Q: What does LDA give for Ag substituting for Mg in hcp Mg (P63/mmc) (1 in 36)?
A: The density of electronic states g(E) within roughly 0.4 eV on either side of the Fermi level is 0.342 states/eV per atom.

Task: estimate the HSE06 result for a neutral Pt-on-Ag antisite (Pt(Ag)) (next to 5 Ag and 7 Pt) in intermetallic Pt7Ag5 (Pmm2) (36-atom host supercell).
Answer: density of electronic states g(E) within roughly 0.4 eV on either side of the Fermi level 0.546 states/eV per atom

Q: What does HSE06 give for an Al dopant on a Mg site (Al(Mg)) (next to 3 In, 3 Ir, 4 Mg and 1 Ni) in intermetallic Mg4IrNiIn2 (P-6m2) (6.25% Al doping)?
A: The density of electronic states g(E) within roughly 0.4 eV on either side of the Fermi level is 0.367 states/eV per atom.

Q: What does PBEsol give for a neutral La-on-Ru antisite (La(Ru)) in intermetallic La2RuZn3 (R-3m) (24-atom host supercell)?
A: The density of electronic states g(E) within roughly 0.4 eV on either side of the Fermi level is 0.722 states/eV per atom.

Task: estimate the LDA result for a Zn dopant on a Co site (Zn(Co)) (12-fold site) in γ′-tetracobalt nitride (1 out of 32).
Answer: density of electronic states g(E) within roughly 0.4 eV on either side of the Fermi level 1.220 states/eV per atom, spin polarization near the Fermi level -59.35 %, net magnetic moment of the simulation cell (spin only) 44.19 μB and largest single-site spin moment (m_max) 1.863 μB

Q: What does HSE06+D3(BJ) give for a neutral F interstitial in Ti2CF2 (P-3m1) (35-atom cell)?
A: The density of electronic states g(E) within roughly 0.4 eV on either side of the Fermi level is 0.226 states/eV per atom.

Task: estimate the rMS-RPBEl result for intermetallic CaPd12Sn3 (P4/mmm).
Answer: density of electronic states g(E) within roughly 0.4 eV on either side of the Fermi level 0.566 states/eV per atom

Task: estimate the r2SCAN+SOC result for a neutral B interstitial in Pt5Pd (P4/mmm) (24-atom cell).
Answer: density of electronic states g(E) within roughly 0.4 eV on either side of the Fermi level 1.237 states/eV per atom